Computed values

Q: What does r2SCAN give for the trigonal Zn4Sb2O9 (0001) surface [P-3c1]?
A: The ionization potential (semilocal DFT) is 6.51 eV and the EA (semi-local DFT) is 4.65 eV.

Q: What does r²SCAN+rVV10 give for monoclinic CuNbO3(021) covered by cubic HoRh(111) (remark: this method failed a lab check: work of separation)?
A: The interfacial work of separation is 2.81 J/m2.

Q: What does r²SCAN+rVV10 with HSE06 band edges give for R-3c Al2O3(01-12) on Cmc21 Si2N2O(110)?
A: The valence band offset Ev(Al2O3) − Ev(Si2N2O) is -1.31 eV and the conduction band offset Ec(Al2O3) − Ec(Si2N2O) is 0.237 eV.

Q: What does r2SCAN give for the (001) surface of Sr3Sc2O6 [I4/mmm]?
A: The γ_surf is 0.85 J/m2.

Task: estimate the r2SCAN result for orthorhombic CuZn2GaO4 [Pmn2_1].
Answer: mass per unit volume 5.76 g cm⁻³, formation energy with respect to competing phases 102 meV per atom and cohesive energy of the solid 4.12 eV atom⁻¹

Task: estimate the r²SCAN+rVV10 result for cubic KCl(100) covered by tetragonal MoB(001) (remark: this method failed a lab check: work of separation).
Answer: interfacial work of separation 0.526 J/m2

Task: estimate the r²SCAN+rVV10 result for hexagonal Li3P(0001) covered by hexagonal MnAs(10-11) (remark: this method failed a lab check: work of separation).
Answer: interfacial work of separation 1.23 J/m2

Task: estimate the r²SCAN+rVV10 with HSE06 band edges result for an orthorhombic CaTiO3(001)/tetragonal AlInP2(100) [zincblende (110)] heterostructure.
Answer: valence band offset Ev(CaTiO3) − Ev(AlInP2) -3.45 eV and conduction band offset Ec(CaTiO3) − Ec(AlInP2) -1.71 eV

Q: What does r²SCAN+rVV10 give for hexagonal LiNbO2(0001) covered by cubic Au(111) (remark: this method failed a lab check: work of separation)?
A: The interfacial work of separation is 1.15 J/m2.

Q: What does r²SCAN+rVV10 with HSE06 band edges give for a cubic MgO(100)/orthorhombic SrZrO3(010) heterostructure?
A: The valence band offset Ev(MgO) − Ev(SrZrO3) is 0.232 eV and the conduction band offset Ec(MgO) − Ec(SrZrO3) is 1.62 eV.

Task: estimate the r²SCAN+rVV10 with HSE06 band edges result for cubic LaBi(100) deposited on tetragonal CaHCl(001) (remark: this method failed a lab check: a barrier's change between two metals on one substrate).
Answer: n-type SBH 1.20 eV and p-type SBH 3.72 eV

Task: estimate the r²SCAN+rVV10 with HSE06 band edges result for Fm-3m Na2Se(110) on P-3m1 Sm2O2Se(01-11) (remark: 4f levels left out).
Answer: valence band offset Ev(Na2Se) − Ev(Sm2O2Se) -0.414 eV and conduction band offset Ec(Na2Se) − Ec(Sm2O2Se) -0.438 eV